Simulation summary

| Crystal | Case | Theory | Remark | Result |
|---|---|---|---|---|
| amorphous In-Ga-Zn-O (In:Ga:Zn = 1:1:2) | O atom (bonded to 2 In and 2 Zn; 3.93 Å from the defect) at interstitial H (charge +1; as a hydroxyl; nearest metals Ga at 2.4 Å, Zn at 2.5 Å, Ga at 3.2 Å, In at 3.3 Å and In at 3.6 Å) | DFT-r2SCAN | such values missed their lab check; a learned potential made the glass | C_Q (e²qQ/h) of ¹⁷O 3.24 MHz; EFG asymmetry parameter η 0.73 |
| amorphous-phase In₂O₃ | O atom (neighbours In at 2.09 Å (which has 6 O), In at 2.09 Å (5 O), In at 2.23 Å (5 O); 3.59 Å from the defect) at an O vacancy (charge +2; the missing O was bonded to 3 In; nearest metals In at 2.5 Å, In at 2.9 Å, In at 3.2 Å, In at 3.6 Å and In at 3.8 Å) | HSE06 on r²SCAN geometries | such values missed their lab check; a learned potential made the glass; includes a lasting rearrangement of the glass | C_Q (e²qQ/h) of ¹⁷O 4.89 MHz; EFG asymmetry parameter η 0.30 |
| amorphous In-Ga-Zn oxide (In:Ga:Zn = 3:1:1) | O atom (bonded to 3 In and 1 Zn; 3.25 Å from the defect) at an O vacancy holding one H (charge -1; as H on metal; the missing O was bonded to 2 In and 1 Zn; nearest metals Ga at 1.1 Å, Zn at 1.8 Å, Zn at 2.0 Å, In at 3.3 Å and Zn at 3.4 Å) | HSE06 on r²SCAN geometries | such values missed their lab check; a learned potential made the glass; it may ionize in a larger cell; metals trap two of the electrons, and in HSE06 such forms are almost never as stable as charge +1; the sign means little, as η is near 1 | C_Q (e²qQ/h) of ¹⁷O 1.23 MHz |
| a-InGaZnO₄ at a low density of 5.24 g/cm³ | O atom (bonded to 1 In and 2 Ga; 2.90 Å from the defect) at an O vacancy holding two H (charge 0; as two H on metals; the missing O was bonded to 2 Ga and 2 Zn; nearest metals Ga at 1.8 Å, Zn at 2.1 Å, Ga at 2.7 Å, Zn at 2.7 Å and Zn at 3.6 Å) | HSE06 on r²SCAN geometries | such values missed their lab check; a learned potential made the glass; includes a lasting rearrangement of the glass | C_Q (e²qQ/h) of ¹⁷O 4.67 MHz |
| amorphous oxide of Ga and Zn in the atomic ratio 1:1 | O atom (bonded to 2 Ga and 1 Zn; 3.05 Å from the defect) at an O vacancy (charge +2; the missing O was bonded to 1 Ga and 3 Zn; nearest metals Ga at 2.1 Å, Zn at 2.2 Å, Zn at 2.2 Å, Zn at 2.2 Å and Ga at 3.0 Å) | LAK on r²SCAN geometries | such values missed their lab check; a learned potential made the glass; includes a lasting rearrangement of the glass | C_Q (e²qQ/h) of ¹⁷O 5.22 MHz |
| amorphous In-Ga-Zn oxide (In:Ga:Zn = 1:3:2) | O atom (bonded to 1 In, 1 Ga and 2 Zn; 3.68 Å from the defect) at an O vacancy holding two H (charge +2; as one H on metal and a hydroxyl; the missing O was bonded to 2 Ga and 1 Zn; nearest metals Ga at 1.7 Å, Zn at 1.9 Å, Ga at 2.5 Å, Ga at 3.1 Å and In at 3.5 Å) | HSE06 on r²SCAN geometries | such values missed their lab check; a learned potential made the glass | C_Q (e²qQ/h) of ¹⁷O -2.18 MHz |
| amorphous In-Ga-Zn oxide (In:Ga:Zn = 2:1:2) | O atom (bonded to 1 Ga and 3 Zn; 2.94 Å from the defect) at interstitial H (charge -1; as H on metal; nearest metals Zn at 1.5 Å, Zn at 1.9 Å, Zn at 2.3 Å, In at 2.7 Å and Zn at 3.3 Å) | DFT-r2SCAN | such values missed their lab check; a learned potential made the glass; usually not the lowest form at this charge; includes a lasting rearrangement of the glass | C_Q (e²qQ/h) of ¹⁷O -2.72 MHz; EFG asymmetry parameter η 0.71 |
| amorphous In-Ga-Zn-O (In:Ga:Zn = 3:1:2) | O atom (bonded to 3 In and 1 Zn; 3.99 Å from the defect) at an O vacancy (charge 0; the missing O was bonded to 1 In, 1 Ga and 2 Zn; nearest metals Ga at 1.7 Å, In at 1.9 Å, Zn at 2.4 Å, Zn at 2.9 Å and Zn at 2.9 Å) | HSE06 on r²SCAN geometries | such values missed their lab check; a learned potential made the glass; includes a lasting rearrangement of the glass | C_Q (e²qQ/h) of ¹⁷O -1.62 MHz |